Relaxed structures from a DFT study of interstitial F at the Al core of the 30° Shockley partial in AlP (F-43m)

They can include metastable forms and reference structures, such as a clean host or a free molecule. Learned potentials proposed many of the starting structures, and made any amorphous part.

The defect in the dipole's cell (Al288FP288, charge -1), relaxed in r2SCAN:
577
Lattice="20.7067 -18.9869 0.9243 19.6401 18.9869 -0.847 0 0 15.4947" pbc="T T T"
P 12.065 9.083 -0.36
Al 27.742 9.869 -0.306
P 16.6 5.923 -0.199
P 23.321 5.914 -0.171
Al 18.843 6.705 -0.168
Al 25.55 6.698 -0.224
P 18.814 9.076 -0.181
P 25.519 9.071 -0.229
Al 14.317 9.867 -0.244
Al 21.053 9.86 -0.177
P 14.344 12.242 -0.219
Al 23.285 13.017 -0.173
Al 23.398 3.539 -0.103
P 21.054 12.232 -0.142
Al 16.592 13.03 -0.148
P 16.659 15.402 -0.061
P 23.308 15.389 -0.099
Al 14.697 0.401 0.036
Al 18.907 16.206 -0.041
P 12.533 -0.445 0.125
Al 19.232 -2.777 0.189
Al 12.561 -2.821 0.271
P 28.294 -6.709 0.372
Al 10.362 -6.08 0.448
P 30.563 -3.47 0.361
Al 25.761 -2.694 0.395
Al 30.534 -5.862 0.464
P 10.399 -3.754 0.452
P 8.102 -6.76 0.57
Al 5.883 -2.795 0.682
Al 32.825 -2.723 0.795
P 5.933 -0.412 0.815
Al 3.775 0.427 0.922
P 39.81 -0.406 1.026
Al 37.588 0.394 1.089
P 33.001 -0.366 1.179
P 4.088 2.782 1.16
Al 6.364 3.551 1.225
P 6.421 5.921 1.325
Al 33.312 3.615 1.416
P 33.354 5.98 1.454
Al 8.681 6.689 1.5
P 9.255 -0.594 1.611
P 11.03 2.714 1.607
P 31.088 2.921 1.57
P 13.215 5.918 1.648
Al 28.883 6.76 1.598
P 28.871 9.122 1.615
Al 10.939 9.902 1.556
Al 13.272 3.547 1.72
P 26.675 5.928 1.705
Al 15.464 6.706 1.725
P 15.447 9.079 1.704
Al 24.403 9.855 1.716
P 24.397 12.226 1.748
P 24.515 2.738 1.829
P 17.797 2.76 1.821
Al 20.037 3.546 1.832
Al 26.723 3.548 1.759
P 19.965 5.918 1.775
Al 22.203 6.701 1.765
P 22.17 9.073 1.756
Al 17.692 9.866 1.755
P 17.707 12.238 1.79
Al 19.947 13.028 1.805
F 24.694 -2.079 1.91
P 28.997 -0.42 1.851
Al 24.655 0.327 1.933
P 20.001 15.402 1.889
Al 22.237 16.204 1.865
Al 22.831 -2.712 2.04
P 15.723 -0.399 2.024
P 22.382 -0.355 1.951
Al 11.361 0.384 1.979
Al 17.951 0.392 1.975
P 18.092 -16.217 2.128
Al 20.324 -15.418 2.09
P 20.452 -3.516 2.096
Al 15.864 -2.771 2.129
P 20.391 -13.047 2.165
Al 22.632 -12.256 2.174
Al 15.94 -12.233 2.224
P 15.948 -9.863 2.248
P 22.656 -9.888 2.2
Al 18.181 -9.073 2.203
Al 24.9 -9.091 2.242
P 18.171 -6.702 2.185
P 24.89 -6.724 2.207
Al 20.407 -5.88 2.165
P 13.64 -3.57 2.228
P 27.141 -3.592 2.225
Al 29.343 -2.74 2.236
Al 31.054 0.642 2.173
Al 13.68 -5.943 2.267
Al 27.148 -5.938 2.296
Al 9.227 -2.899 2.303
P 29.408 -9.912 2.384
Al 11.471 -9.109 2.377
P 11.458 -6.745 2.408
P 31.667 -6.696 2.431
Al 6.983 -5.98 2.518
Al 33.924 -5.934 2.632
P 7 -3.614 2.569
Al 7.245 0.395 2.623
P 33.982 -3.563 2.717
Al 36.248 -2.78 2.807
P 2.749 -0.407 2.869
Al 0.536 0.403 2.925
P 36.465 -0.413 3.003
Al 34.241 0.365 3.1
P 7.545 2.715 3.145
P 34.392 2.758 3.318
Al 32.241 6.748 3.411
Al 9.826 3.463 3.48
Al 30.033 3.684 3.541
P 9.819 5.856 3.465
P 29.996 6.036 3.529
P 12.065 9.08 3.514
Al 12.064 6.694 3.564
Al 25.554 6.71 3.643
P 25.526 9.083 3.643
Al 14.315 9.871 3.63
Al 27.751 9.883 3.564
P 14.406 2.754 3.695
P 27.86 2.769 3.686
Al 16.659 3.542 3.741
Al 23.395 3.544 3.744
P 16.594 5.914 3.676
P 23.325 5.92 3.7
Al 18.839 6.702 3.705
P 18.815 9.075 3.693
Al 21.055 9.863 3.697
P 14.336 12.247 3.657
P 21.066 12.238 3.731
Al 16.585 13.031 3.729
Al 23.3 13.028 3.7
Al 27.977 0.38 3.836
P 21.161 2.768 3.782
P 16.642 15.403 3.821
P 23.357 15.407 3.772
Al 18.888 16.204 3.836
P 19.081 -0.407 3.908
Al 14.542 0.392 3.927
Al 21.295 0.396 3.885
P 21.433 -16.212 4.021
Al 23.679 -15.414 4.029
Al 19.247 -2.781 3.987
P 12.279 -0.409 4.044
P 25.767 -0.368 3.955
Al 16.972 -15.424 4.077
P 17.04 -13.046 4.146
P 23.752 -13.045 4.114
Al 19.272 -12.252 4.109
P 19.289 -9.88 4.137
Al 21.527 -9.089 4.131
P 21.511 -6.724 4.109
Al 23.758 -5.952 4.149
Al 17.043 -5.926 4.119
P 17.002 -3.559 4.054
P 23.699 -3.608 4.117
Al 12.496 -2.776 4.148
Al 25.934 -2.759 4.098
Al 26.002 -12.257 4.176
P 26.036 -9.884 4.192
Al 14.831 -9.088 4.196
P 14.813 -6.722 4.187
P 30.583 -3.461 4.244
P 12.606 -9.881 4.283
Al 28.288 -9.092 4.303
P 28.303 -6.713 4.26
Al 10.309 -5.92 4.329
Al 30.543 -5.86 4.337
P 10.26 -3.511 4.34
P 8.095 -6.735 4.443
Al 5.957 -2.792 4.55
P 6.227 -0.416 4.64
Al 32.866 -2.752 4.663
Al 3.96 0.394 4.768
Al 31.132 0.645 4.766
P 39.748 -0.407 4.91
Al 37.531 0.397 4.978
P 4.121 2.763 5.025
P 33.202 -0.428 5.072
Al 6.383 3.54 5.081
P 6.43 5.914 5.186
Al 33.337 3.621 5.281
P 33.361 5.984 5.332
Al 8.686 6.686 5.369
Al 10.941 9.902 5.429
P 10.984 2.684 5.507
P 31.131 2.905 5.455
P 13.202 5.9 5.526
Al 28.878 6.767 5.479
P 28.867 9.126 5.489
Al 13.247 3.523 5.603
Al 26.722 3.553 5.609
P 19.965 5.921 5.649
P 26.668 5.931 5.574
Al 15.455 6.698 5.598
Al 22.202 6.7 5.636
P 15.444 9.072 5.575
P 22.169 9.071 5.629
Al 17.69 9.862 5.626
Al 24.402 9.851 5.59
P 24.391 12.22 5.626
P 17.801 2.76 5.692
P 24.497 2.771 5.7
Al 20.037 3.55 5.705
P 17.708 12.235 5.66
Al 19.948 13.029 5.674
Al 22.241 16.209 5.723
P 15.736 -0.406 5.835
P 22.405 -0.41 5.841
P 29.201 -0.356 5.766
Al 17.956 0.39 5.815
Al 24.622 0.401 5.84
P 20.005 15.402 5.752
P 18.078 -16.215 6.002
Al 20.313 -15.414 5.964
P 20.388 -13.042 6.039
Al 22.628 -12.246 6.048
Al 20.392 -5.927 6.04
P 20.317 -3.56 5.977
Al 15.865 -2.775 5.975
Al 22.555 -2.784 5.986
Al 15.945 -12.232 6.098
P 15.946 -9.864 6.128
P 22.658 -9.876 6.072
Al 18.178 -9.081 6.079
Al 24.908 -9.095 6.123
P 18.154 -6.713 6.064
P 24.911 -6.728 6.096
Al 13.684 -5.949 6.121
P 13.642 -3.579 6.056
P 27.127 -3.535 6.082
Al 29.366 -2.7 6.113
Al 11.236 0.374 6.062
Al 11.47 -9.114 6.217
P 11.46 -6.752 6.212
Al 27.153 -5.906 6.168
P 29.412 -9.916 6.26
P 31.666 -6.697 6.307
Al 6.977 -5.992 6.404
Al 9.196 -2.895 6.402
Al 33.923 -5.934 6.517
P 6.975 -3.63 6.482
P 33.973 -3.562 6.618
Al 36.237 -2.774 6.694
P 2.773 -0.399 6.672
Al 7.119 0.416 6.713
Al 0.553 0.404 6.752
P 36.431 -0.404 6.917
Al 34.208 0.414 7.038
P 7.506 2.75 7.041
P 9.206 -0.586 7.082
P 34.397 2.787 7.204
P 9.812 5.869 7.343
Al 32.232 6.755 7.283
Al 9.803 3.481 7.369
Al 30.006 3.633 7.39
P 29.997 5.999 7.393
Al 12.061 6.697 7.438
P 12.066 9.083 7.388
Al 27.741 9.868 7.441
P 16.598 5.924 7.548
Al 25.55 6.698 7.52
P 25.518 9.07 7.518
Al 14.318 9.867 7.503
P 14.344 12.242 7.53
Al 27.987 0.412 7.642
P 14.428 2.758 7.564
P 27.823 2.78 7.55
Al 23.387 3.549 7.632
Al 16.668 3.556 7.609
P 23.317 5.92 7.577
Al 18.841 6.707 7.579
P 18.813 9.078 7.567
Al 21.052 9.862 7.569
P 21.053 12.233 7.605
Al 16.592 13.03 7.6
Al 23.285 13.017 7.574
P 23.308 15.389 7.648
P 21.157 2.756 7.653
P 16.658 15.402 7.689
Al 18.906 16.206 7.707
P 19.05 -0.4 7.785
P 25.768 -0.399 7.762
Al 14.693 0.402 7.78
Al 21.283 0.383 7.761
P 21.439 -16.212 7.885
Al 23.687 -15.416 7.889
P 16.956 -3.557 7.935
P 23.712 -3.561 7.931
Al 19.188 -2.77 7.896
P 12.53 -0.446 7.871
Al 16.981 -15.417 7.959
P 17.044 -13.041 8.023
P 23.755 -13.046 7.978
Al 26.009 -12.27 8.045
Al 19.275 -12.249 7.986
P 19.295 -9.877 8.011
Al 21.534 -9.087 8.007
P 21.52 -6.717 7.986
Al 17.025 -5.928 7.997
Al 23.764 -5.93 8.009
Al 12.557 -2.821 8.012
Al 25.956 -2.763 7.982
P 26.04 -9.895 8.067
Al 14.817 -9.086 8.071
P 14.792 -6.715 8.064
P 28.297 -6.706 8.13
P 30.563 -3.473 8.122
P 12.583 -9.862 8.157
Al 28.287 -9.09 8.173
Al 10.36 -6.081 8.194
Al 30.54 -5.866 8.215
P 10.396 -3.755 8.197
P 8.101 -6.761 8.317
Al 5.883 -2.795 8.429
Al 32.828 -2.723 8.548
P 5.932 -0.412 8.562
Al 3.775 0.427 8.669
P 39.81 -0.406 8.773
Al 37.589 0.395 8.837
P 33.007 -0.366 8.925
P 4.088 2.781 8.907
Al 6.365 3.548 8.971
P 6.424 5.916 9.071
Al 33.312 3.613 9.163
P 33.351 5.978 9.201
Al 8.681 6.69 9.25
P 31.086 2.921 9.316
Al 28.882 6.756 9.345
Al 10.941 9.902 9.305
P 9.254 -0.595 9.358
P 11.03 2.713 9.355
P 13.214 5.918 9.396
P 28.868 9.118 9.362
Al 13.271 3.547 9.467
Al 26.729 3.548 9.506
P 19.963 5.918 9.522
P 26.671 5.925 9.451
Al 15.464 6.706 9.473
Al 22.198 6.707 9.511
P 15.448 9.079 9.451
P 22.168 9.077 9.503
Al 17.692 9.867 9.502
Al 24.403 9.855 9.463
P 17.708 12.239 9.538
P 24.397 12.227 9.495
P 29.006 -0.42 9.603
P 17.793 2.761 9.568
P 24.507 2.758 9.572
Al 20.032 3.545 9.578
Al 19.947 13.029 9.553
P 20.002 15.402 9.636
Al 22.237 16.204 9.612
P 22.418 -0.405 9.705
Al 11.359 0.383 9.726
Al 17.942 0.394 9.721
Al 24.646 0.383 9.685
Al 20.324 -15.417 9.837
P 20.323 -3.558 9.84
Al 22.565 -2.774 9.834
P 15.717 -0.398 9.77
P 18.093 -16.216 9.875
P 20.393 -13.045 9.913
Al 22.633 -12.254 9.921
P 22.657 -9.883 9.947
Al 18.176 -9.084 9.95
P 18.152 -6.715 9.932
Al 20.389 -5.926 9.913
Al 15.843 -2.769 9.871
Al 31.064 0.644 9.918
Al 15.938 -12.237 9.971
P 15.943 -9.868 9.995
Al 24.903 -9.096 9.989
P 24.896 -6.727 9.96
Al 13.675 -5.945 10.013
Al 27.14 -5.922 10.044
P 13.627 -3.573 9.973
P 27.091 -3.554 9.971
Al 9.228 -2.9 10.05
Al 29.331 -2.736 9.99
P 29.409 -9.908 10.136
Al 11.468 -9.112 10.123
P 11.454 -6.748 10.155
P 31.667 -6.697 10.182
Al 6.983 -5.981 10.265
P 7 -3.615 10.316
Al 33.924 -5.935 10.382
Al 7.245 0.394 10.371
P 33.977 -3.563 10.471
Al 36.245 -2.78 10.557
P 2.749 -0.407 10.617
Al 0.536 0.403 10.672
P 36.465 -0.413 10.75
Al 34.241 0.364 10.85
P 7.545 2.714 10.893
P 34.391 2.757 11.065
Al 9.826 3.462 11.228
P 9.82 5.855 11.212
Al 32.236 6.743 11.158
Al 30.028 3.675 11.289
P 29.991 6.028 11.276
Al 12.064 6.694 11.312
P 12.066 9.08 11.263
Al 27.751 9.883 11.312
P 14.405 2.753 11.443
P 27.851 2.758 11.434
P 16.593 5.915 11.423
P 23.321 5.927 11.444
Al 25.554 6.71 11.392
P 18.815 9.076 11.439
P 25.525 9.083 11.39
Al 14.316 9.87 11.378
Al 21.055 9.864 11.445
P 14.337 12.247 11.405
Al 23.301 13.028 11.448
P 21.159 2.758 11.521
Al 16.657 3.543 11.49
Al 23.384 3.556 11.497
Al 18.837 6.704 11.452
P 21.066 12.239 11.479
Al 16.585 13.031 11.477
P 23.358 15.407 11.52
P 19.08 -0.403 11.649
P 25.734 -0.411 11.644
Al 21.302 0.386 11.635
Al 27.955 0.367 11.573
P 16.643 15.403 11.568
Al 18.889 16.204 11.583
Al 14.538 0.392 11.676
P 21.433 -16.212 11.768
Al 16.972 -15.425 11.825
Al 23.679 -15.415 11.776
P 16.962 -3.566 11.8
P 23.701 -3.568 11.772
Al 19.184 -2.773 11.762
P 12.277 -0.41 11.792
P 17.039 -13.046 11.893
P 23.753 -13.046 11.86
Al 19.272 -12.253 11.857
Al 26.005 -12.264 11.921
P 19.29 -9.88 11.884
P 26.041 -9.894 11.932
Al 14.826 -9.093 11.943
Al 21.53 -9.091 11.881
P 14.804 -6.727 11.934
P 21.512 -6.721 11.858
Al 17.032 -5.934 11.871
Al 23.756 -5.936 11.882
Al 12.495 -2.776 11.899
Al 25.946 -2.773 11.901
P 12.601 -9.886 12.029
Al 28.284 -9.077 12.05
P 28.291 -6.689 12.011
P 30.557 -3.46 11.999
Al 10.308 -5.92 12.077
Al 30.537 -5.857 12.086
P 10.259 -3.512 12.089
P 8.095 -6.736 12.191
Al 5.958 -2.793 12.298
Al 32.85 -2.752 12.413
P 6.227 -0.416 12.388
Al 3.961 0.394 12.515
Al 31.128 0.641 12.51
P 39.747 -0.407 12.658
Al 37.53 0.396 12.726
P 33.197 -0.43 12.82
P 4.12 2.762 12.772
Al 6.383 3.54 12.829
P 6.43 5.913 12.934
Al 33.334 3.619 13.028
P 33.359 5.982 13.079
Al 8.685 6.688 13.114
P 31.128 2.901 13.203
Al 28.878 6.767 13.227
P 28.868 9.126 13.237
Al 10.94 9.904 13.175
P 10.985 2.684 13.255
P 13.203 5.9 13.274
P 26.668 5.932 13.322
Al 15.456 6.697 13.346
P 15.444 9.072 13.323
Al 24.402 9.851 13.338
P 17.801 2.759 13.439
P 24.494 2.778 13.435
Al 13.247 3.522 13.352
Al 20.037 3.551 13.449
Al 26.721 3.555 13.359
P 19.965 5.921 13.393
Al 22.203 6.699 13.387
P 22.169 9.071 13.377
Al 17.69 9.861 13.374
P 17.709 12.235 13.407
P 24.392 12.22 13.373
Al 19.949 13.028 13.422
P 29.192 -0.357 13.495
Al 24.612 0.409 13.546
P 20.006 15.402 13.499
Al 22.242 16.209 13.47
P 15.736 -0.406 13.581
P 22.396 -0.413 13.586
Al 17.955 0.39 13.566
P 18.077 -16.216 13.749
Al 20.312 -15.417 13.711
P 20.283 -3.566 13.707
Al 15.864 -2.775 13.74
Al 22.512 -2.794 13.654
P 20.386 -13.046 13.786
Al 22.627 -12.25 13.794
Al 15.942 -12.235 13.845
P 22.656 -9.883 13.82
Al 18.173 -9.085 13.826
P 18.146 -6.717 13.811
P 24.914 -6.747 13.813
Al 20.383 -5.933 13.791
P 13.642 -3.579 13.81
Al 11.237 0.374 13.812
P 15.941 -9.867 13.874
Al 24.91 -9.106 13.855
Al 13.684 -5.949 13.873
Al 27.137 -5.868 13.923
P 27.057 -3.497 13.919
Al 29.312 -2.707 13.864
P 29.411 -9.913 14.001
Al 11.47 -9.114 13.965
P 11.459 -6.752 13.96
P 31.664 -6.695 14.053
Al 6.978 -5.992 14.152
P 6.977 -3.63 14.23
Al 9.198 -2.894 14.152
Al 33.92 -5.934 14.263
P 33.972 -3.562 14.361
Al 36.235 -2.774 14.439
P 2.773 -0.399 14.419
Al 0.553 0.403 14.5
Al 7.119 0.416 14.461
P 36.428 -0.404 14.664
P 9.207 -0.585 14.83
Al 34.203 0.412 14.787
P 7.506 2.751 14.79
P 34.394 2.785 14.951
Al 32.235 6.759 15.031
Al 9.802 3.482 15.116
Al 30.011 3.642 15.14
P 9.811 5.869 15.088
P 30.002 6.006 15.141
Al 12.06 6.698 15.185
P 14.431 2.757 15.312
P 27.831 2.796 15.299
P 25.784 -0.333 15.438
Al 27.996 0.428 15.372
P 21.158 2.768 15.393
Al 16.671 3.555 15.359
P 23.615 -3.691 15.513
P 19.047 -0.405 15.529
Al 21.27 0.399 15.507
P 21.438 -16.213 15.632
Al 23.686 -15.416 15.636
Al 16.977 -15.421 15.707
P 23.754 -13.047 15.725
Al 19.269 -12.258 15.733
P 21.491 -6.751 15.733
Al 23.737 -6.002 15.719
P 16.983 -3.552 15.689
P 17.038 -13.046 15.77
Al 26.007 -12.268 15.792
P 19.283 -9.891 15.758
P 26.036 -9.893 15.811
Al 14.82 -9.082 15.82
Al 21.518 -9.107 15.756
P 14.797 -6.712 15.813
Al 17.032 -5.922 15.751
P 12.586 -9.857 15.905
Al 28.284 -9.09 15.914
